DFT results

crystal, symmetry, system, functional, work function Φ [eV]
Zr2Ir, "I4/mcm, No. 140", "(1 0 1) surface plane, 4.3 Å film", LDA, 3.86